crystal	symmetry	method	remark	compression modulus [GPa]
ordered ZnTe0.25Se0.75	P-43m	MACE-MPA-0 (machine-learned potential)	-	53
bismuth niobium vanadium oxide (Bi2NbVO8)	I-4m2	DFT-PBEsol	-	122
ordered AuAl1.25Ga0.75	P-43m	DFT-r2SCAN	-	113
titanium molybdenum silicide (TiMoSi)	Ima2	PET-MAD-S 1.6 (machine-learned potential)	-	168
cobalt nickel titanium oxide (CoNiTi2O6)	R3	rigid-ion Morse (force field)	not the ground state	165
Re3Te2Se2Br	P-1	PET-OMat-S+D3(BJ) (machine-learned potential)	-	33
intermetallic TiMoCoAu	P4mm	SevenNet-l3i5 (machine-learned potential)	-	162
PtPdCo2Si2Ge2	Pm	MACE-MPA-0 (machine-learned potential)	-	161
ordered WGe0.5Si1.5	Amm2	PET-OMat-S (machine-learned potential)	-	202
calcium tin selenide (CaSn3Se4)	Pm-3m	DFT-PBE	-	49
yttrium scandium indium nitride (YSc2InN4)	C2/m	PET-MAD-S 1.6+D3(BJ) (machine-learned potential)	-	179
cadmium indium aluminum oxide (CdInAlO4)	R3m	DFT-PBE	-	151
zinc cadmium vanadium oxide (ZnCdV2O7)	C2	SevenNet-0 (machine-learned potential)	-	91
HfZr2S4Se2	Cm	PET-OMat-S+D3(BJ) (machine-learned potential)	-	37
CuAgO	Cmme	MACE-MPA-0 (machine-learned potential)	-	70
Al3GaO6	Cm	PET-OMAD-S (machine-learned potential)	-	179